Simulation summary

According to SCAN+rVV10, HgZnCdMgS4 (Pmm2) has an effective mass of electrons of 0.18 m_e.

According to LAK, CdPb2S3 (Immm) (remark: doubtful: it includes the strain energy of another functional's geometry) has a formation energy from the elements of -0.74 eV per atom.

According to GGA-PBEsol, Cu2BaSi (P6_3/mmc) has a V/N of 20.7 Å3/atom.

At the LAK level, Al4InAsPSb3 (P1) (P1 configuration, 80% heteroatomic pairs) (remark: doubtful: it includes the strain energy of another functional's geometry) shows a formation energy from the elements of -0.34 eV per atom.

According to WC, BiAg (Cmcm) has a density of states within about 0.2 eV of the Fermi energy of 0.443 states/eV per atom and a Fermi-surface average of v_F of 9.513 10⁵ m/s.

At the GGA-PBEsol level, Cd5TiSc4 (P4/mmm) ((110) plane strained biaxially by +1%) shows a magnetic moment of 0.07 Bohr magnetons per atom.

According to PET-OMat-S (machine-learned potential), Sn3PdAgAu7 (Imm2) has a formation energy from the elements of -0.12 eV per atom.

According to v2-sregTM, NiSbO2 (C222_1) (non-spin-polarized) has a density of states within about 0.4 eV of the Fermi energy of 0.638 states/eV per atom.